Crystal & System & Method & Remark & Result \\
\hline
Pca2_1 ZrO$_2$ (011) slab in vacuum (8 cation layers) & polar along c, added OH⁻/H⁺ ion pairs at 1 per 38 Å² cell, anion on the positive face and cation on the negative & r2SCAN+rVV10 & not checked against measurements & ⟨M–O⟩ bond length of 2-coordinated O at the negative polar (P⁻) termination 2.07 Å; ⟨q$_{Bader}$⟩ of O bound to 2 cations at the P− face -1.31 e; ⟨M–O⟩ bond length of 3-coordinated O at the negative polar (P⁻) termination 2.13 Å; ⟨q$_{Bader}$⟩ of O bound to 3 cations at the P− face -1.32 e; mean distance from OH to its 2 neighboring cations at the surface with negative polarization charge 2.22 Å; average Bader charge of OH coordinated to 2 cations on the negatively polarized surface -0.72 e \\
Pca2_1 ZrO$_2$ (001) slab in vacuum (6 cation layers) & polar direction c, 1×2 lateral cell, positive face capped with 2 OH⁻ and negative face with 2 H⁺, 1 Sr atoms on the Zr sublattice and 1 vacant O site per 53 Å² cell, dopants confined to the outermost cation layer of the positive-polarity face & PBEsol on r2SCAN+rVV10 geometries & the same calculation in r2SCAN+rVV10 missed its lab check & segregation energy from the film's middle (negative if favorable) -1.177 eV per Sr \\
HF$_2$⁻-induced splitting of Si(GeH$_3$)(OH)$_2$-GeH$_3$ (SiGe model cluster) at its Si–Ge bond under aqueous conditions & no further explicit waters, etchant at 1 mol/L, associative path & LC-ωPBE-D3(BJ)/SMD//B3LYP-D4 & this method missed its lab check; with so few waters the separated reactants lie too high, so the etchant seems too reactive & G$_{rel}$ of the reactant complex (RC) at 25 °C, with the infinitely separated reactants set to zero 2.6 kJ mol⁻¹; ΔG$_{TS1}$ relative to the sum of the isolated reactants (Si–F bond making, T = 25 °C) 43.6 kJ mol⁻¹; Gibbs energy change from the separated reactants to the first intermediate (adduct) at 25 °C 22.8 kJ mol⁻¹; G$_{rel}$(TS2) at 25 °C (Si–Ge bond rupture, isolated reactants = 0) 43.5 kJ mol⁻¹; Gibbs free energy change at 25 °C from the separated reactants to the second intermediate, with the bond broken and a new group bonded to the central atom 33.2 kJ mol⁻¹; ΔG(TS3, 2 H transfers) vs. separated reactants at 25 °C 28.8 kJ mol⁻¹ \\
2×1-reconstructed Si(100) slab with both atoms of every dimer singly Cl-terminated & C atom (in C2H6N; bonded to 3 H and N; one of 4 alike) of reacted Sn(NMe2)4 (split into C4H12Cl2N2Sn (with Cl2 from the slab, with no bond to the surface) and 2 × C2H6N (on Si)), coverage = 0.85/nm2 & r2SCAN+rVV10 & other products may be lower & interatomic distance between bonded C and H atoms 1.09 Å; interatomic distance between bonded C and N atoms 1.46 Å; perpendicular height above the outermost heavy atom of the adsorbate-free substrate 1.0 Å \\
amorphous In-Ga-Zn-O (In:Ga:Zn = 3:1:2) & O atom (bonded to 2 In and 1 Zn at 1.90 to 2.06 Å), defect-free quenched configuration #1 & r2SCAN meta-GGA & such values missed their lab check; a learned potential made the glass & electric quadrupole coupling constant C_Q of the O-17 nucleus 5.36 MHz; electric-field-gradient (EFG) asymmetry η 0.11 \\
a-Ta$_2$O$_5$ with a surface OH coverage of 4.7 per nm² & reaction [C5H13O2Si]* + Ru(tmm)(CO)3 → [C5H13O2Si]Ru(tmm)(CO)2* + CO (Ru(tmm)(CO)3 = tricarbonyl(trimethylenemethane)ruthenium) at a full inhibitor layer of trimethoxy(propyl)silane (bound by Si(nPr)(OMe)3 + H* → SiC5H13O2* + CH4O; 1.6 per nm²), 1.27 nm² surface unit cell, gas-phase pressure of 10 Pa & transition-state theory on ωB97M-V//r2SCAN+rVV10 & not checked against measurements; an unconfirmed saddle; one patch of a glass that a learned potential made; the slab has a lower form; with estimated vibrations & log10 of net reaction events per site per second at 150 °C, disregarding competing reactions -13.1; log10 of net reaction events per site per second at 250 °C, disregarding competing reactions -10.7; log10 of net reaction events per site per second at 350 °C, disregarding competing reactions -9.0 \\
HNMe2 adsorbed on bare Cu2O(111) & non-dissociative adsorption, θ = 0.81 nm⁻² & ωB97M-V//r2SCAN+rVV10 & - & electronic adsorption energy ΔE$_{ads}$, exothermic negative -2.02 eV \\
the reaction Ru(CH2CCH2)* → Ru* + CH2CCH2* on Ru(0001) & - & r2SCAN+rVV10//rev-vdW-DF2 & the same calculation in rev-vdW-DF2 missed its lab check & forward barrier E$_a$,fwd, referenced to the adsorbed reactant 0.36 eV \\
amorphous InGaZnO4 & O atom (bonded to 1 Ga and 3 Zn; 2.92 Å from the defect) at an O vacancy holding one H (charge +1; as H on metal; the missing O was bonded to 3 In and 1 Zn; nearest metals Zn at 1.8 Å, In at 2.2 Å, In at 2.3 Å, In at 2.5 Å and Zn at 3.0 Å) & HSE06 on r2SCAN geometries & such values missed their lab check; a learned potential made the glass; the sign means little, as η is near 1 & electric quadrupole coupling constant C_Q of the O-17 nucleus -1.77 MHz \\
hydrogenated amorphous silicon carbonitride (SiCN:H) with 39% H (modelled as Si36N22C28H54) & reaction Si-H + CH3OH → Si-OCH3 + H2 of one molecule with one Si-H bond, mean over 3 typical bonds & PBE0-D3(BJ) on r2SCAN+rVV10 geometries & barely checked against measurements; the glass is a bond-switching model; probably about 0.2 eV too low, to judge by coupled cluster on molecules & ΔE‡ (relative to the separated gas molecule and glass) 1.47 eV; reaction barrier measured from the molecule's most stable state beside the bond 2.02 eV \\
interstitial H in the GeO$_2$/Ge(001) interface region & 0.8 Å from interface 1 in a-GeO$_2$, bonded to 1 O for q = +1 and to 1 O for q = -1 & HISS & one site in one model; includes a wider rearrangement of the stack; the H stays a proton, with its electrons on the stack's own atoms; the same calculation in HSE06 missed its lab check & effective Hubbard correlation energy U of the defect at charge 0 -0.70 eV \\
10-cation-layer rutile (P42/mnm) GeO$_2$(100) slab in vacuum & bare surfaces & r2SCAN on r2SCAN+rVV10 geometries & not checked against measurements & surface energy σ (mean of both faces) 1.2 J/m2; formation energy from the bulk rutile polymorph (P42/mnm) 188.4 meV per cation; absolute electrostatic potential energy difference between the vacuum regions on either side of the slab 0.00 eV \\
Sb substituting for S in free-standing monolayer 2H-MoS$_2$ & - & HSE06 hybrid DFT & a charge is only barely stable & thermodynamically stable charge state with the Fermi level at mid-gap -1 e; q$_{max}$ (stable charge states) 1 e; minimum stable defect charge q$_{min}$ -1 e \\
gaseous CHF2Br⁺ & doublet, cation of: bromodifluoromethane & ωB97X-D3(BJ) & - & q$_{Hirshfeld}$(C) 0.30 e; q$_{Hirshfeld}$(H) 0.14 e; net charge on each F atom from Hirshfeld population analysis 0.05 e; q$_{Hirshfeld}$(Br) 0.46 e; Hirshfeld atomic spin population of carbon 0.00; Hirshfeld atomic spin population of hydrogen 0.00 \\
interstitial iron within the layer of free-standing single-layer 2H-MoTe$_2$ & - & rev-vdW-DF2 & not checked against measurements & binding energy of the free neutral atom to the sheet (positive if bound) 3.74 eV \\
cubic diamond (carbon) & defect pair of arsenic at a substitutional site and interstitial hydrogen ($\mathrm{As_{C}}$–$\mathrm{H_{i}}$), lowest-energy configuration for each charge state & r2SCAN meta-GGA & the pair may not be bound & algebraically smallest eigenvalue of P$_{ij}$, the elastic dipole tensor, in the +1 charge state with E$_F$ at the valence-band edge (positive if the crystal expands) 34.2 eV; second-largest principal value of the elastic dipole tensor P$_{ij}$ at q = +1 with the Fermi level at the valence band edge (positive sign for expansion) 36.4 eV; largest principal value of the elastic dipole tensor in charge state +1 with the Fermi level at the VBM (positive for lattice expansion) 66.0 eV \\